DFT results

* ZnBeTe2 [P3m1]: DFT-HSE06 calculated direct gap E_g^dir 2.61 eV
* Co2C [Pnnm]: DFT-r2SCAN magnetic moment 0.00 μ_B/atom
* HgGeS [P21/m]: G0W0@r²SCAN, with spin-orbit coupling where it matters, averaged at 300 K, over all directions G0W0 avg. electron mass m* 0.20 m₀
* Cu2BeSnTe4 [I-4]: r²SCAN+rVV10 magnetic moment 0.00 μ_B/atom
* ZnSiAs2 [P-42c]: r²SCAN+rVV10 crystallographic density D_x 4.76 g/cm3, ΔE vs. competing phases 24 meV per atom, E_coh per atom 3.40 eV per atom [experiment: ZnSiAs2 (chalcopyrite, I-42d): density 4.7 g/cm³]
* Na3C4S [P3m1]: r²SCAN+rVV10 V/N 19.4 Å³/atom
* BaTaNbO6 [P-1]: r²SCANh, of the electrons alone, at long wavelengths birefringence 0.255, refractive index 1.914
* Hf4InGaC2 [Pmma]: DFT-r2SCAN shear modulus G 104 GPa, Young's modulus of elasticity 251 GPa
* Li3Ba2AgTe4 [Pmc21]: DFT-r2SCAN formation energy from the elements -1.38 eV per atom
* BaMgHgSb2 [Pnma], temperature: 300: r²SCAN+rVV10 r2SCAN BTE lattice thermal conductivity along c at 300 K 0.38 W/(m·K)
* Sc3P2S [Immm]: DFT-r2SCAN r2SCAN resistivity of a square wire of width 8 nm at 300 K 26.2 μΩ cm
* Ba2YGaO5 [P21/c], (100) surface: DFT-r2SCAN γ_surf 0.89 J/m^2
* RhGeTe [Pbca]: DFT-r2SCAN crystallographic density D_x 8.45 g/cm3, ΔE vs. competing phases -51 meV per atom, E_coh per atom 4.38 eV per atom
* MgSi11C11 [P3m1], (11-21) slab: DFT-PBEsol (remark: may be polar) γ_surf 3.07 J/m^2
* MgS [Fm-3m], temperature: 300: Boltzmann equation in PET-MAD, on a structure that the potential relaxed and DFT didn't coherence (tunnelling) conductivity normalised to total κ_L at 300 K (BTE, MLIP force constants) 1.00 %, MLIP-BTE ratio of four-phonon to total scattering for heat-conducting modes at T = 300 K 20.3 %, MLIP-BTE mean free path Λ_50 at 50% thermal conductivity accumulation at 300 K 20.4 nm, a-axis lattice thermal conductivity at 300 K (BTE, machine-learned potential) 17.85 W/(m·K), lattice thermal conductivity along the b axis at 300 K from the Boltzmann transport equation with a machine-learning potential 17.85 W/(m·K), phonon thermal conductivity along the c axis at 300 K from the BTE with an ML potential 17.85 W/(m·K)
* Sn3Ge4Si [Pmn21]: Boltzmann equation in r²SCAN+rVV10 off-diagonal share of the lattice thermal conductivity at 300 K from r2SCAN Boltzmann transport 0.00 %, mean phonon Γ/ω at 300 K (r2SCAN BTE) 0.40 %
* Li2In3Sn3 [I-4m2], (103) slab: DFT-r2SCAN γ_surf 0.52 J/m^2
* PtGeS [Pca21]: DFT-r2SCAN bulk modulus B_0 147 GPa
* Sr4CdSi7 [P-6m2], spin-orbit: if heavy: linear response in r²SCAN total EPC strength 0.94
* PH4Br [P4/nmm], (110) surface: r²SCAN+rVV10 γ_surf 0.40 J/m^2
* MgSb2(BF4)2F6 [R3]: r²SCAN, static, by perturbation theory static powder d_eff 1.49 pm/V, maximum co-polarised NLO coefficient d in the static limit 2.16 pm/V
* PtGeTe [P213]: HSE06 with spin-orbit coupling calculated E_g 0.48 eV
* Co4Cr2O9 [P-3c1]: DFT-r2SCAN crystallographic density D_x 6.08 g/cm3, ΔE vs. competing phases 24 meV per atom, E_coh per atom 5.11 eV per atom
* La2TiVO6 [P21/c]: r²SCAN+U formation energy from the elements -3.46 eV per atom
* Ni3Be2Si2 [R-3m], (10-11) slab, non-spin-polarized: DFT-r2SCAN WF 4.42 eV
* (Se6)(Te3Se3) [R3], (2-1-13) surface: r²SCAN+rVV10 γ_surf 0.22 J/m^2
* GaAl3As4 [R3m]: DFT-HSE06 calculated E_g 2.02 eV [experiment: Ga0.25Al0.75As (alloy, F-43m): band gap 2.0 eV (300 K, indirect, Schottky barrier photoresponse)]
* RbLi6SbO6 [R-3m]: DFT-r2SCAN shear modulus G 62 GPa, Young's modulus of elasticity 154 GPa
* Rb2NaBiF6 [P21/c]: DFT-r2SCAN shear modulus G 15 GPa, Young's modulus of elasticity 39 GPa
* ZrTe2 [R-3m], (0001) slab: r²SCAN+D4 WF 5.01 eV
* ScMnPd2 [P4/mmm]: DFT-r2SCAN crystallographic density D_x 7.91 g/cm3, ΔE vs. competing phases 24 meV per atom, E_coh per atom 4.57 eV per atom, density of states at the Fermi energy 0.48 per eV per atom
* CsSbAs [C2/m]: DD-RSH-CAM with spin-orbit coupling calculated E_g 1.17 eV